Simulation summary

a-SiO2 (4.1 OH/nm²), reaction Ru(tmm)(CO)3 → Ru(tmm)(CO)2* + CO (Ru(tmm)(CO)3 = tricarbonyl(trimethylenemethane)ruthenium) at a full inhibitor layer of benzotriazole (bound by benzotriazole + OH* → C6H4N3* + H2O; 2.1 per nm²), 1.45 nm² periodic slab model
functional: r²SCAN+rVV10
remark: not checked against measurements; an unconfirmed saddle; one patch of a glass that a learned potential made; the slab has a lower form
apparent activation energy relative to the separated reactants: 1.41 eV
ETS − EIS, with the adsorbed state as initial state (IS): 2.20 eV
inhibitor-induced shift in transition-state energy (inhibited minus uninhibited surface, each at its best site): 0.38 eV

non-crystalline Si3N4 with 4.3 surface NH2 and 4.3 surface NH per square nanometer, reaction N-H* + Hf(NMe2)4 → N-Hf(NMe2)3* + HNMe2 (Hf(NMe2)4 = tetrakis(dimethylamido)hafnium) at a full inhibitor layer of acetic acid (bound by AcOH + NH2* → C2H3O2* + NH3; 4.3 per nm²), less one molecule per cell,, 1.16 nm² periodic slab model
functional: rev-vdW-DF2//r²SCAN+rVV10
remark: not checked against measurements; its edge-sharing tetrahedra may be unusually reactive; one patch of a glass that a learned potential made; the slab has a lower form
apparent activation energy relative to the separated reactants: 0.36 eV
ETS − EIS, with the adsorbed state as initial state (IS): 1.30 eV
inhibitor-induced shift in transition-state energy (inhibited minus uninhibited surface, each at its best site): 0.99 eV
reaction energy from the separated reactants to the adsorbed products: -0.64 eV
reaction energy from the separated reactants to the separated products: -0.62 eV

a-HfO2 (6.7 OH/nm²), reaction O-H* + Hf(MeCp)2Me2 → O-Hf(MeCp)Me2* + MeCpH (Hf(MeCp)2Me2 = dimethylbis(methylcyclopentadienyl)hafnium) at a full inhibitor layer of bis(dimethylamino)dimethylsilane (bound by SiMe2(NMe2)2 + H* → SiC4H12N* + C2H7N; 1.7 per nm²), 1.19 nm² periodic slab model
functional: optB88-vdW//r²SCAN+rVV10
remark: not checked against measurements; a higher saddle may lie on the way; a surface atom is drawn up, over an unknown barrier; an unconfirmed saddle; one patch of a glass that a learned potential made
apparent activation energy relative to the separated reactants: 2.10 eV
inhibitor-induced shift in transition-state energy (inhibited minus uninhibited surface, each at its best site): 2.31 eV

a-Al2O3 (7.2 OH/nm²), reaction O-H* + HfCl4 → O-HfCl3* + HCl at a full inhibitor layer of (dimethylamino)trimethylsilane (bound by SiMe3(NMe2) + H* → SiC3H9* + C2H7N; 2.7 per nm²), 1.11 nm² periodic slab model
functional: HSE06-D3(BJ)//r²SCAN+rVV10
remark: not checked against measurements; one patch of a glass that a learned potential made; the slab has a lower form
apparent activation energy relative to the separated reactants: -0.16 eV
ETS − EIS, with the adsorbed state as initial state (IS): 0.77 eV
inhibitor-induced shift in transition-state energy (inhibited minus uninhibited surface, each at its best site): 1.72 eV
reaction energy from the separated reactants to the adsorbed products: -0.35 eV
reaction energy from the separated reactants to the separated products: -0.32 eV

clean (110) surface of tungsten, reaction [CH3O3S]* + Hf(NMe2)4 → NMe2* + [CH3O3S]Hf(NMe2)3* (Hf(NMe2)4 = tetrakis(dimethylamido)hafnium) at a full inhibitor layer of methanesulfonic acid (bound by MeSO3H → CH3SO3* + ½ H2; 6.1 per nm²), 1.48 nm² periodic slab model
functional: optB88-vdW//r²SCAN+rVV10
remark: not checked against measurements; an inhibitor lifts off the surface, over an unknown barrier; from a constrained structure, not a true saddle; includes a rearrangement of the surface
apparent activation energy relative to the separated reactants: 5.98 eV
ETS − EIS, with the adsorbed state as initial state (IS): 6.94 eV

clean TiN(100), reaction [C5H7O2]* + TiCl4 → Cl* + [C5H7O2]TiCl3* at a full inhibitor layer of acetylacetone (enol) (bound by Hacac → C5H7O2* + ½ H2; 3.4 per nm²), 1.78 nm² periodic slab model
functional: optB88-vdW//r²SCAN+rVV10
remark: not checked against measurements; from a constrained structure, not a true saddle; the top may be a constrained point on the way into the layer
apparent activation energy relative to the separated reactants: 0.97 eV

clean (0001) surface of ruthenium, reaction [S]* + HfCl4 → Cl* + [S]HfCl3* at a full inhibitor layer of benzenethiol (bound by PhSH → C6H5* + S* + ½ H2; 1.9 per nm²), 1.57 nm² periodic slab model
functional: rev-vdW-DF2//r²SCAN+rVV10
remark: not checked against measurements; an unconfirmed saddle
apparent activation energy relative to the separated reactants: -0.02 eV
ETS − EIS, with the adsorbed state as initial state (IS): 0.41 eV